Computed values

formula	theory	remark	ΔE of reaction with adsorbates at infinite separation [eV]
reaction Al(N(CH3)2)(CH3)2* → Al(CH3)2* + N(CH3)2* on Mo(321)	optB88-vdW//rev-vdW-DF2	this method puts whole depositions too far uphill	-0.59